Simulation summary

| Formula | System | Method | Remark | log₁₀ K$_{bind}$ (25 °C) |
|---|---|---|---|---|
| reaction [Sc(H$_{2}$O)$_{7}$]³⁺ + HO$_{2}$⁻ ⇌ [Sc(HO$_{2}$)(H$_{2}$O)$_{5}$]²⁺ + 2 H$_{2}$O in aqueous solution | ligand, in any protonation state: peroxide | r2SCAN-D4/SMD//B3LYP-D4 with 12 explicit outer waters | the same calculation in ωB97M-V/SMD missed its lab check; the method's mean absolute error on like measurements is 1.9 log units | 9.9 |
| the aqueous equilibrium [Sn(H2O)5]²⁺ + C2H7NO ⇌ [Sn(C2H8NO)(OH)(H2O)2]²⁺ + 2 H2O | ligand, in any protonation state: ethanolamine | PBE0-D3(BJ)/SMD//B3LYP-D4 with 12 explicit outer waters | the same calculation in ωB97M-V/SMD missed its lab check; the method's mean absolute error on like measurements is 2.2 log units | 5.9 |
| complex formation step ScCl(H$_{2}$O)$_{7}$²⁺ + Cl⁻ ⇄ ScCl$_{2}$(H$_{2}$O)$_{5}$⁺ + 2 H$_{2}$O in aqueous medium | - | ωB97M-V/SMD//B3LYP-D4 with 12 explicit outer waters plus a DLPNO-CCSD(T) correction found without them | the same calculation in ωB97M-V/SMD missed its lab check; the method's mean absolute error on like measurements is 2.3 log units | 3.4 |
| reaction [In(H$_{2}$O)$_{6}$]³⁺ + C$_{6}$H$_{12}$NO$_{4}$⁻ ⇌ [In(C$_{6}$H$_{12}$NO$_{4}$)(H$_{2}$O)$_{3}$]²⁺ + 3 H$_{2}$O in aqueous solution | ligand, in any protonation state: bicinate | PBE0-D3(BJ)/SMD//B3LYP-D4 with 12 explicit outer waters | the same calculation in ωB97M-V/SMD missed its lab check; the method's mean absolute error on like measurements is 2.2 log units | 10.4 |
| the aqueous equilibrium [Ni(H2O)6]²⁺ + F⁻ ⇌ [NiF(H2O)5]⁺ + H2O | - | LC-ωPBE-D3(BJ)/SMD//B3LYP-D4 with no outer waters | the same calculation in ωB97M-V/SMD missed its lab check; the method's mean absolute error on like measurements is 8.8 log units | 12.2 |
| the aqueous equilibrium [Co(H2O)6]³⁺ + C3H4N2 ⇌ [Co(C3H4N2)(H2O)5]³⁺ + H2O | ligand, in any protonation state: pyrazole | ωB97M-V/C-PCM//B3LYP-D4 with no outer waters | the same calculation in ωB97M-V/SMD missed its lab check | 10.3 |
| the aqueous equilibrium [Sn(H2O)5]²⁺ + C6H5O7³⁻ ⇌ [Sn(C6H5O7)(H2O)]⁻ + 4 H2O | ligand, in any protonation state: citrate | PBE0-D3(BJ)/SMD//B3LYP-D4 with 12 explicit outer waters | the same calculation in ωB97M-V/SMD missed its lab check; the method's mean absolute error on like measurements is 2.2 log units | 12.6 |
| the aqueous equilibrium [Mn(H2O)6]³⁺ + NH3 ⇌ [Mn(NH3)(H2O)5]³⁺ + H2O | - | PBE0-D3(BJ)/SMD//B3LYP-D4 with no outer waters | the same calculation in ωB97M-V/SMD missed its lab check; the method's mean absolute error on like measurements is 8.8 log units | 11.9 |